YAuSi, (001) slab, film thickness ~12 Å, plane indexed on the ordered lattice, La replacing the outermost Y atoms / DFT (PBEsol) / calculated band gap 0.00 eV
Mn2FePdNi2(110) in P4mm, thickness t = 7.7 Å / r2SCAN+rVV10 / calculated band gap 0.00 eV
NiCuIn4, (101) slab, ≈7-Å-thick layer, film plane {111} in the underlying cubic frame, outermost In exchanged for Al / DFT (r2SCAN) / calculated band gap 0.00 eV
V5W2Cr(100) in I4/mmm, thickness t = 10.6 Å / HISS / calculated band gap 0.00 eV